{"compound": "MoAl3", "space_group": "No. 194", "method": "EAM (force field)", "softest optical mode frequency at q = 0 (negative if unstable) [cm-1]": 60.22}
{"compound": "NaGaAs", "space_group": "No. 12", "system": "ε_biax = -1% in the (001) plane", "method": "GGA-PBEsol", "softest optical mode frequency at q = 0 (negative if unstable) [cm-1]": 76.00}
{"compound": "CuInSe2", "space_group": "No. 156", "method": "N12", "softest optical mode frequency at q = 0 (negative if unstable) [cm-1]": 22.92}
{"compound": "Sc2InGaN4", "space_group": "No. 6", "system": "same cell size and shape as Sc2InAlN4", "method": "HSE", "softest optical mode frequency at q = 0 (negative if unstable) [cm-1]": 107.9}
{"compound": "V4Ni", "space_group": "No. 12", "system": "same cell size and shape as V4Rh", "method": "r²SCAN", "softest optical mode frequency at q = 0 (negative if unstable) [cm-1]": 134.3}
{"compound": "HfZr3B4", "space_group": "Cm", "method": "r²SCAN", "softest optical mode frequency at q = 0 (negative if unstable) [cm-1]": 128.7}
{"compound": "ZrTaGa", "space_group": "Imma", "method": "HSE", "softest optical mode frequency at q = 0 (negative if unstable) [cm-1]": 86.92}
{"compound": "CsRbCaF4", "space_group": "No. 107", "method": "PET-MAD-S 1.6 (machine-learned potential)", "softest optical mode frequency at q = 0 (negative if unstable) [cm-1]": 52.54}
{"compound": "W4MoAl", "space_group": "No. 123", "method": "PET-MAD-S 1.6 (machine-learned potential)", "softest optical mode frequency at q = 0 (negative if unstable) [cm-1]": 77.56}
{"compound": "FeNiSi8", "space_group": "No. 65", "method": "r²SCAN", "softest optical mode frequency at q = 0 (negative if unstable) [cm-1]": 71.94}
{"compound": "NiCuIn4", "space_group": "No. 123", "system": "at 6 gigapascals", "method": "HSE", "softest optical mode frequency at q = 0 (negative if unstable) [cm-1]": 83.08}
{"compound": "Ga7AsSb6", "space_group": "No. 160", "method": "PET-MAD-S 1.6 (machine-learned potential)", "remark": "metallic, and in good metals electrons carry most of the heat; the lattice part leaves out scattering by electrons, so may be too high", "softest optical mode frequency at q = 0 (negative if unstable) [cm-1]": 27.36, "average lattice thermal conductivity at room temperature [W m⁻¹ K⁻¹]": 22.37, "phonon thermal conductivity κph in the plane normal to c at room temperature [W m⁻¹ K⁻¹]": 23.51, "c-axis lattice thermal conductivity at room temperature [W m⁻¹ K⁻¹]": 20.08, "orientation-averaged phonon thermal conductivity at room temperature for isotopically pure material [W m⁻¹ K⁻¹]": 22.74}
{"compound": "Co3Al2Si", "space_group": "No. 123", "method": "r²SCAN", "softest optical mode frequency at q = 0 (negative if unstable) [cm-1]": 158.6}
{"compound": "Hf6Ag5Au", "space_group": "No. 35", "method": "PET-OMat-S (machine-learned potential)", "softest optical mode frequency at q = 0 (negative if unstable) [cm-1]": 51.97}
{"compound": "BaAu2P4", "space_group": "No. 70", "method": "HSE", "softest optical mode frequency at q = 0 (negative if unstable) [cm-1]": 20.03}
{"compound": "Rb5H4Cl", "space_group": "Immm", "method": "GGA-PBEsol", "softest optical mode frequency at q = 0 (negative if unstable) [cm-1]": 29.34, "mean electronic dielectric constant ε∞": 2.786, "long-wavelength refractive index n∞ averaged over polarisation directions": 1.669}
{"compound": "LaPtAl4Ge2", "space_group": "No. 166", "system": "same cell size and shape as LaNiAl4Ge2", "method": "r²SCAN", "softest optical mode frequency at q = 0 (negative if unstable) [cm-1]": 68.80}
{"compound": "BaSiO3", "space_group": "No. 221", "system": "same cell size and shape as SrSiO3", "method": "GGA-PBEsol", "softest optical mode frequency at q = 0 (negative if unstable) [cm-1]": 304.4}
{"compound": "In4Ga2As3Sb3", "space_group": "No. 156", "method": "PET-OMat-S (machine-learned potential)", "softest optical mode frequency at q = 0 (negative if unstable) [cm-1]": 23.65}
{"compound": "cubic perovskite CaSnO3", "space_group": "No. 221", "method": "HISS", "softest optical mode frequency at q = 0 (negative if unstable) [cm-1]": -124.0}
{"compound": "AgIn4", "space_group": "C2/m", "method": "GGA-PBEsol", "softest optical mode frequency at q = 0 (negative if unstable) [cm-1]": 32.13}
{"compound": "Zr3RhGa3Ge2", "space_group": "No. 189", "method": "PET-MAD-S 1.6 (machine-learned potential)", "softest optical mode frequency at q = 0 (negative if unstable) [cm-1]": 90.59}
{"compound": "SrCuO6I", "space_group": "No. 149", "system": "uniaxially strained by +0.75% along [1-100]", "method": "GGA-PBEsol", "softest optical mode frequency at q = 0 (negative if unstable) [cm-1]": 119.5}
{"compound": "SrCaMg4Al2Sn2", "space_group": "No. 38", "method": "GGA-PBEsol", "softest optical mode frequency at q = 0 (negative if unstable) [cm-1]": 64.15}
{"compound": "ZnBiInS4", "space_group": "No. 74", "method": "GGA-PBEsol", "softest optical mode frequency at q = 0 (negative if unstable) [cm-1]": 28.89}
{"compound": "In3SbTe2", "space_group": "No. 71", "system": "at 2 gigapascals", "method": "r²SCAN", "softest optical mode frequency at q = 0 (negative if unstable) [cm-1]": 49.99}
{"compound": "Ca3AsIBr2", "space_group": "No. 123", "method": "SevenNet-0 (machine-learned potential)", "softest optical mode frequency at q = 0 (negative if unstable) [cm-1]": 18.50}
{"compound": "In2As", "space_group": "No. 194", "method": "GGA-PBEsol", "softest optical mode frequency at q = 0 (negative if unstable) [cm-1]": -55.58}
{"compound": "TiNbVW", "space_group": "F-43m", "system": "-0.75% biaxial strain in the (001) plane", "method": "r²SCAN", "softest optical mode frequency at q = 0 (negative if unstable) [cm-1]": 161.0}
{"compound": "Ag2ZnSiS4", "space_group": "I-4", "method": "HSE", "softest optical mode frequency at q = 0 (negative if unstable) [cm-1]": 37.81}
{"compound": "K2AuI", "space_group": "No. 225", "method": "r²SCAN", "softest optical mode frequency at q = 0 (negative if unstable) [cm-1]": 47.47}
{"compound": "WPtS3Te", "space_group": "No. 156", "system": "same cell size and shape as VPtS3Te", "method": "rVV10", "softest optical mode frequency at q = 0 (negative if unstable) [cm-1]": 24.55}